First-principles data

According to N12-SX, carbon substituting for nitrogen (CN) (next to 1 Ge, 1 Hf and 2 Si) in monoclinic HfGe₃Si₂N₈ in #12 (1-in-16 replacement) has a theoretical largest Eg near the Fermi energy of 1.336 eV, a theoretical E_LUMO − E_HOMO of 1.336 eV, a total spin moment per cell of 1 μ_B and a highest spin magnetic moment among all atomic sites of 0.388 μ_B.
According to HISS, the (100) surface of RuCo2Ni2 in C2/m (7.2 Å film) has a theoretical band gap of 0.00 eV.
At the EV93 level, tetragonal CuPt₃Co₂ in #123 shows a net spin moment of 0.81 μ_B/atom.
According to hybrid DFT (HSE06), the (001) face of orthorhombic GaSc₄N₅ in #71 (t_film = 7.8 Å) has a mean nearest-neighbour (NN) spacing of 2.143 Å, a film thickness (nucleus to nucleus) of 6.066 Å and a minimum interatomic distance of 2.115 Å.
According to hybrid DFT (HSE06), orthorhombic Ni₂Co₄WMo in #65 has a theoretical band gap of 0.00 eV.
At the DFT (r2SCAN) level, triclinic Fe₂Si₈As₃P₅ in #1 shows a lattice constant a of 6.115 Å, a unit-cell edge length b of 6.309 Å, a length of lattice vector c of 8.668 Å, a mass per unit volume of 3.970 g/cm3, a mean nearest-neighbour (NN) spacing of 2.262 Å and a mean interatomic distance between silicon and its 4 nearest neighbouring atoms of 2.314 Å.
At the PET-OMAD-S (machine-learned potential) level, monoclinic Pd₃AsSe in #12 shows a ΔHf of -0.27 eV atom⁻¹.
At the r²SCAN+D3(BJ) level, tetragonal Ag₅Y₂Mg in #139 shows a near-Fermi-level density of states (DOS, window half-width ≈ 0.4 eV) of 0.498 states/eV per atom.
According to HISS, a thin (0001)-oriented layer of In₃Ir₂ (thickness ~11 Å, Zn replacing the outermost In atoms) has a near-Fermi-level density of states (DOS, window half-width ≈ 0.2 eV) of 0.298 states/eV per atom.
At the DFT (r2SCAN) level, monoclinic Pd₈VTi₃ in #12 shows a mass per unit volume of 9.676 g/cm3, a mean nearest-neighbour (NN) spacing of 2.668 Å, a lattice constant a of 9.489 Å, a unit-cell edge length b of 8.543 Å, a length of lattice vector c of 4.630 Å and a β (conventional cell) of 107.0 °.
At the DFT (PBEsol) level, the (010) face of monoclinic SnZnBa₂ in #11 (t_film = 7.2 Å) shows an E_surf of 0.58 J/m2.
At the DFT-LDA level, the (100) face of tetragonal Ag₂LaSi₂ in #139 (t_film = 8.5 Å) shows an E_surf of 1.57 J/m2.